Formula	Case	Theory	Mean bond length ⟨r⟩ of the stretching bonds [angstrom]	k_∥ (Cartesian, interatomic, along the bond) [eV/Å²]
α-cristobalite SiO2(101) with 4.9 single silanols per nm²	band of the symmetric Mo-Cl stretch of Cl bonded to Mo (one mode per cell) at the reacting site before the step O-MoCl4* + H2S → O-MoCl3(SH)* + HCl (earlier: MoCl5 binds at O-H and loses Cl as HCl), 1.6 nm² cell	r2SCAN+rVV10	2.256	13.8